amorphous MoO3 with 4.1 OH per nm² (a model of molybdenum's native oxide) versus amorphous SiO2 with 4.1 OH per nm², initial uptake of bis(cyclopentadienyl)dihydridomolybdenum with no inhibitor, precursor at 10 Pa by transition-state theory on HSE06-D3(BJ)//r2SCAN+rVV10 (no better than guessing on published processes) (remark: r2SCAN+rVV10 missed its lab check on sticking probabilities; first steps on ideal surfaces, not a film's selectivity; one patch of a glass that a learned potential made; the limits are for a further step that takes 1 s or no time; the slab has a lower form; this approach missed its lab check on selectivity; uptake on SiO2 may be too high; uptake on oxidised Mo is rough) → lower bound of log10 of the oxidized-Mo-to-SiO2 uptake-rate ratio at 150 °C 0.0, lower bound of log10 of the oxidized-Mo-to-SiO2 uptake-rate ratio at 250 °C 5.2, lower bound of log10 of the oxidized-Mo-to-SiO2 uptake-rate ratio at 350 °C -4.2, upper end of the estimated range of log10 of the oxidized Mo to SiO2 uptake rate ratio at 150 °C 8.0, upper end of the estimated range of log10 of the oxidized Mo to SiO2 uptake rate ratio at 250 °C 7.3, upper end of the estimated range of log10 of the oxidized Mo to SiO2 uptake rate ratio at 350 °C 6.8